Computed values

Compound	Symmetry	Method	Result
La8Ag6CuAu	I4/mmm	r2SCAN meta-GGA	density 7.703 g/cm³; mean distance to the nearest neighbour 3.259 Å; lattice constant a 5.356 Å; lattice constant c 30.34 Å; mean distance from Cu to its 8 nearest neighbours 3.221 Å; mean distance from Au to its 8 nearest neighbours 3.221 Å
TiV3N	P4/mmm	DFT (PBEsol)	density 5.805 g/cm³; mean distance to the nearest neighbour 2.114 Å; mean distance from Ti to its 2 nearest neighbours 2.068 Å; mean distance from V to its 2 nearest neighbours 2.193 Å